amorphous SiO2 with 4.1 OH per nm², band of the antisymmetric C-H stretch of CH2 bonded to C and N (2 modes per cell) at the reacting site after the step O-H* + SiMe3(NEt2) → O-SiMe2(NEt2)* + CH4, 1.5 nm² cell
functional: r2SCAN+rVV10
remark: such values missed their lab check in r2SCAN+rVV10; one small patch, and a learned potential made the glass; the product may have lower forms
intensity-weighted average harmonic wavenumber: 3047 cm^-1
anharmonic wavenumber ν̃_anh (Morse approximation): 2916 cm^-1
harmonic frequency with H replaced by D: 2260 cm^-1

H3PO4-induced splitting of Si(OSiH3)(OH)2-OSiH3 (SiO2 model cluster) at its Si–O bond under aqueous conditions, associative attack at 1 molar etchant, with 4 more water molecules included explicitly
functional: ωB97M-V/C-PCM//B3LYP-D4
remark: this method missed its lab check
G(reactant complex) − G(separated reactants) at 25 °C: 17.5 kJ mol⁻¹
Gibbs free energy of the first transition state (Si-O bond formation) relative to the separated reactants at 25 °C: 55.3 kJ mol⁻¹
Gibbs free energy at 25 °C of adduct intermediate Int1 referenced to the infinitely separated reactants: 47.9 kJ mol⁻¹
Gibbs free energy of the second intermediate (adduct) relative to the separated reactants at 25 °C: 71.8 kJ mol⁻¹
ΔG of the product complex vs. separated reactants (25 °C): 32.5 kJ mol⁻¹